Calculated properties

Q: What does GGA-PBE give for In2AgAu5O4 in Pm?
A: The Au–neighbour distance averaged over the 2 closest atoms is 2.065 angstrom and the Ag–neighbour distance averaged over the 2 closest atoms is 2.134 angstrom.